Calculated properties

CH3-terminated amorphous SiO2 (4.1 Si-CH3 nm⁻²), surface Si atom (bonded to 3 O, and to O of the adsorbate; 2.1 Å below the adsorbate-free surface's top heavy atom) beside reacted CO2 (turned into C2H3O2 (with CH3 from the slab, on Si)), adsorption density 0.69 nm⁻² | r²SCAN ΔSCF on r²SCAN+rVV10 geometries (remark: its lab check passed, but had no case like this; one small patch, and a learned potential made the glass; other products may be lower) | core-level Si 2p3/2 binding energy (from the vacuum level of the adsorbate-free surface, calibrated to one measured line) 107.90 eV | core-level Si 2p3/2 binding-energy shift (relative to the substrate's own line) -0.19 eV | initial-state part of the Si 2p3/2 shift (relative to the substrate's own line) -0.23 eV | final-state (screening) part of the Si 2p3/2 shift (relative to the substrate's own line) 0.04 eV
ZnInGaO4 (R3m, No. 160), Ge-for-In substitution (Ge_In), ordered host, defect charge +1, carrier scattering of phonons omitted, direction-averaged | PBEsol (partly with r²SCAN force constants) + T-matrix and Boltzmann transport (remark: the same calculation in r2SCAN missed its lab check on dopants that give free carriers; the defect's scattering is probably a little low; the real, disordered material conducts heat much less well) | lattice thermal conductivity at 300 K (1e17 defects/cm³) 23.2 W/(m K) | lattice thermal conductivity at 300 K (1e18 defects/cm³) 23.2 W/(m K) | lattice thermal conductivity at 300 K (1e19 defects/cm³) 23.0 W/(m K) | lattice thermal conductivity at 300 K (1e20 defects/cm³) 21.5 W/(m K) | lattice thermal conductivity at 300 K (1e21 defects/cm³) 15.7 W/(m K)